First-principles data

At the r2SCAN level, HfZrO in P21/c shows a ⟨ε_2^inter⟩ (800–2500 nm) of 25. According to r2SCAN, Zr3Al5 in Cmcm has a ⟨ε_2^inter⟩ (800–2500 nm) of 34. At the r2SCAN level, NiRuAl2 in P4/mmm shows a ⟨ε_2^inter⟩ (800–2500 nm) of 18. According to r2SCAN, MgPd14Al in P4/mmm has a ⟨ε_2^inter⟩ (800–2500 nm) of 51. At the r2SCAN level, Ag2Au9Zn4 in P-3m1 shows a ⟨ε_2^inter⟩ (800–2500 nm) of 34. At the r2SCAN level, Zr2NbSi2 in P4/mbm shows a ⟨ε_2^inter⟩ (800–2500 nm) of 33. At the r2SCAN level, SrLaMg2Rh in P4/mmm shows a ⟨ε_2^inter⟩ (800–2500 nm) of 23. At the r2SCAN level, Dy2AlGe2 in P4/mbm shows a ⟨ε_2^inter⟩ (800–2500 nm) of 23.